| Formula | System | Theory | Remark | Marcus barrier height for electron trapping at the defect with charge +2 [eV] |
|---|---|---|---|---|
| 4H-silicon carbide | nitrogen-vacancy pair (N$_{C}$–Vac$_{C}$), at the h site of C and the k site of C, spin moment 1 μB in charge state +2 and 0 μB in charge state +1 | r2SCAN meta-GGA | a lower electronic state was found; the pair isn't bound at some charges; other motions may carry the capture; the carrier changes its orbital on the way; such barriers missed their lab check, and real ones can be far lower | 0.33 |